| Crystal | Case | Method | Remark | Core-level C 1s binding-energy shift (relative to C bonded to 3 H and C in gaseous ZnEt2, after adding the adsorbate-free surface's work function) [eV] |
|---|---|---|---|---|
| bare Co(0001) | C atom (in C2H5Zn; bonded to 3 H and C) of the adsorbed product of the step ZnEt2 → ZnEt* + Et*, coverage 1.19 per nm² | PBEsol ΔSCF on r2SCAN+rVV10 geometries | not checked against measurements; the product may have lower forms; the hole is probably overscreened in this small cell; a charge-transfer final state, so the main line may lie higher | -0.82 |